First-principles data

Within r2SCAN+rVV10, a single K adatom on substrate-free graphene with a Stone-Wales defect (where the atom settles on the sheet) (remark: this method missed its lab check) is found to have a distance from the sheet's mid-plane of 2.49 Å.

H_i defect in amorphous In-Ga-Zn oxide, cation ratio In:Ga:Zn = 4:1:1 (simulation cell of 174 atoms, sample ID 1) was studied in r2SCAN + transition-state theory (remark: a learned potential made the glass; not checked against measurements), where its ratio of the proton's diffusivity to the deuteron's (at 100 °C) equals 2.5, its ratio of the proton's diffusivity to the deuteron's (at 200 °C) equals 2.0, its ratio of the proton's diffusivity to the deuteron's (at 300 °C) equals 1.7 and its ratio of the proton's diffusivity to the deuteron's (at 400 °C) equals 1.6.

Within LAK, orthorhombic Sr3In4Pb intermetallic in Cmcm (r²SCAN geometry, a < b < c setting) is found to have a mean Fermi velocity of 5.26 ×10⁵ m/s.

Within PBEsol ΔSCF on r2SCAN+rVV10 geometries, an In atom (in C5H14InO; bonded to 2 C and O, and to O of the surface) of reacted InMe2(OiPr) (turned into C5H14InO (with H from the slab, on O)) on α-cristobalite SiO2(101) with 4.9 Q³ silanols/nm² (adsorbate coverage of 0.61 per nm²) (remark: its lab check passed, but had no case like this; its calibration, in a metal, may not carry over; other products may be lower) is found to have a core-level In 3d5/2 binding energy (from the vacuum level of the adsorbate-free surface, calibrated to one measured line) of 450.40 eV.

Within r2SCAN+rVV10//rev-vdW-DF2, the bond scission of adsorbed CH3C(CH3)O that gives CH3C(CH2)O* and H* on molybdenum (110) (remark: the same calculation in rev-vdW-DF2 missed its lab check) is found to have an activation barrier from the adsorbed reactant of 0.42 eV and an energy of the transition state relative to the gas-phase reactant of -1.73 eV.

Within GGA-PBEsol, a 2-atom iridium cluster supported on monolayer HfS2 in the 1T phase (putative ground state, reactive adsorption included) (remark: the same calculation in r2SCAN+rVV10 missed its lab check; it reacts with the surface, and a lower structure may well be missing) is found to have a binding energy per atom against isolated adatoms (positive if bound) of 1.01 eV, an energy per atom relative to the bulk metal of 1.21 eV and a binding energy per atom against free atoms (positive if bound) of 7.16 eV.

Within PBE0-D3(BJ), gaseous [B(NH2)3]2 is found to have a B-N distance (centre to ligand) of 1.424 Å, an intrinsic atomic orbital charge on the central B of 0.45 e, a Bader charge on the central B of 2.28 e and a distance between the two central atoms of 4.329 Å.

Within harmonic transition-state theory on RPBE//rev-vdW-DF2, the dissociation of SiN* into N* and Si* on Si-terminated C54 TiSi2(111) (remark: the surface itself rearranges) is found to have a log10 of the backward rate constant in s⁻¹ (300 °C, per site at unit coverages) of 7.5.

Within scalar-relativistic r2SCAN, the P–Rb pair (neutral atoms, isolated) (lowest-energy electronic solution found, vs. two non-interacting atoms) (remark: not checked against measurements) is found to have an interaction energy (0.2 Å apart) of 10360.8 eV, an interaction energy (0.25 Å apart) of 6381.6 eV, an interaction energy (0.3 Å apart) of 4152.4 eV, an interaction energy (0.35 Å apart) of 2850.1 eV, an interaction energy (0.4 Å apart) of 2049.6 eV and an interaction energy (0.45 Å apart) of 1519.7 eV.

Within r2SCAN+rVV10, In adatom on porous free-standing graphene lacking one six-atom ring, the 6 dangling-bond edge atoms each capped by one H (adatom binding site, substrate supercell of 72 atoms) is found to have a work function (on the atom's side) of 3.67 eV.

a shorted capacitor of tetragonal (P4mm) PbTiO3 (001) between Ir-ended IrAl(001) electrodes (16 cation planes thick, ending in TiO2 below and PbO above, CsCl-type IrAl strained to fit the film, abrupt single-domain model, polarized away from the top interface, planes counted from the interface that the polarization points away from) was studied in r2SCAN+rVV10 (remark: not checked against measurements; the electrode is strained by up to 8.3%), where its mean cation Bader charge in cation plane 7 equals 1.43 e, its mean cation Bader charge in cation plane 8 equals 2.30 e, its mean cation Bader charge in cation plane 9 equals 1.43 e, its mean cation Bader charge in cation plane 10 equals 2.30 e, its mean cation Bader charge in cation plane 11 equals 1.43 e and its mean cation Bader charge in cation plane 12 equals 2.30 e.

Within PBE0-D3(BJ)/SMD//B3LYP-D4 with no outer waters, the formation of [NbO(C6H5O2)(OH)2(H2O)] from [NbO(OH)3(H2O)2] and C6H6O2 in aqueous solution with release of 2 H2O (ligand, in any protonation state: catecholate) (remark: not checked against measurements, and ωB97M-V/SMD's mean absolute error on binding constants is 8.1 log units) is found to have a log10 of the equilibrium constant at 25 °C of 3.3.

Within rev-vdW-DF2, SiF4 adsorption on Ni-terminated δ-Ni2Si(100), axes ordered b < a < c (remark: this method missed its lab check) is found to have an adsorption energy (negative if bound) of -0.26 eV and a formation energy (against HF(g), SiH4(g) and H2(g)) of -5.41 eV.

Within ωB97M-V//ωB97X-D3(BJ), the gas-phase dissociative ionization e⁻ + AlOI → AlI + O⁺ + 2 e⁻ (remark: not checked against measurements) is found to have a thermochemical threshold energy at 0 K of 18.07 eV.

Within harmonic transition-state theory on optB88-vdW//rev-vdW-DF2, the reaction C2H2* → CHC* + H* on Al-terminated θ-CuAl2(001) (remark: the same calculation in rev-vdW-DF2 missed its lab check on barriers) is found to have a log10 of the forward rate constant in s⁻¹ (200 °C) of -1.2, a log10 of the forward rate constant in s⁻¹ (300 °C) of 1.4, a log10 of the forward rate constant in s⁻¹ (400 °C) of 3.2 and a log10 of the reaction probability per collision from the gas (300 °C) of 0.0.

Within transition-state theory on HSE06-D3(BJ)//r2SCAN+rVV10, the reaction [C5H7O2]* + MoOF4 → F* + [C5H7O2]MoOF3 at a full inhibitor layer of acetylacetone (enol) (bound by Hacac + NH2* → C5H7O2* + NH3; 3.4 per nm²) on amorphous Si3N4, surface groups: 4.3 NH2/nm² + 4.3 NH/nm² (10 Pa gas pressure, 1.16 nm² cell) (remark: not checked against measurements; its edge-sharing tetrahedra may be unusually reactive; one patch of a glass that a learned potential made; the slab has a lower form; with estimated vibrations) is found to have a log10 of the net rate per site in s⁻¹, ignoring competing reactions (250 °C) of -21.3, a log10 of the net rate per site in s⁻¹, ignoring competing reactions (400 °C) of -16.3 and a log10 of the net rate per site in s⁻¹, ignoring competing reactions (550 °C) of -13.0.

gaseous Si(vinyl)Cl (name: chloro(vinyl)silicon) was studied in ωB97X-D3(BJ), where its Hirshfeld charge on the Si atom equals 0.24 e, its Hirshfeld charge on the vinyl ligand equals -0.08 e and its Hirshfeld charge on the Cl atom equals -0.15 e.

The point defect S_O in cubic Y2O3 in Ia-3 (μi = μi(pure element) for every species) was studied in rev-vdW-DF2 with HSE06 band edges (remark: not checked against measurements), where its formation energy with Fermi level in mid gap equals 3.92 eV and its most stable charge with Fermi level in mid gap equals 0.00 e.

Within a mean-field microkinetic model on optB88-vdW//rev-vdW-DF2 (worse than guessing on published processes), thermal ALD of Al3Sc on Al/Sc-terminated Al3Sc(111) from Sc(acac)3, then AlH(CH3)2 (doses: 10 Pa for 2 s then 100 Pa for 10 s, with 5 s purges, acac: acetylacetonate) (remark: this model missed its lab check; the model has no sink for the precursor's carbon, so any that stays limits growth; no growth of Al3Sc, with solid Al2O3 favoured; that may be false, as this functional puts deposition too far uphill; the co-reactant alone keeps depositing its own metal; not yet steady) is found to have a net Al growth per cycle (100 °C) of 0.62 atoms/nm² and a net Sc growth per cycle (100 °C) of 0.00 atoms/nm².

Within RPBE, tetragonal Nb3Be2 intermetallic in P4/mbm (remark: not checked against measurements) is found to have a squared Drude plasma energy (along a) of 14.9 eV² and a squared Drude plasma energy (along c) of 25.0 eV².

the electron-induced dipolar dissociation of gaseous SiOClBr into O⁻ and SiClBr⁺ was studied in B2GP-PLYP-D3(BJ)//ωB97X-D3(BJ) (remark: not checked against measurements), where its thermochemical threshold energy at 0 K equals 13.40 eV.

Within detailed balance with unit sticking on rev-vdW-DF2, MoO2Cl2* on the Mo/N-terminated β-Mo2N(001) surface (remark: this method missed its lab check on binding energies) is found to have a log10 of the desorption rate constant in s⁻¹ (200 °C) of -38.1, a log10 of the desorption rate constant in s⁻¹ (300 °C) of -28.2 and a log10 of the desorption rate constant in s⁻¹ (400 °C) of -21.3.

Within PBE0-D3(BJ)/SMD//B3LYP-D4 with no outer waters and a literature proton hydration energy, the aqueous deprotonation step [TeO(HO2)(OH)4]⁻ → [TeO2(HO2)(OH)3]²⁻ + H⁺ (ligand, in any protonation state: peroxide) (remark: the same calculation in ωB97M-V/SMD missed its lab check; the method's mean absolute error on like measurements is 4.1 log units) is found to have a pKa at 25 °C of 13.7.

Within PBEsol + Landauer transport, the Σ25 (430)[001] symmetric tilt grain boundary in fcc Ir (remark: the same calculation in r2SCAN missed its lab check) is found to have a specific resistance of 0.403 fΩ m², a mean electron reflection probability of 45.2 % and a Landauer conductance per area of 1.122 ×10¹⁵ S/m².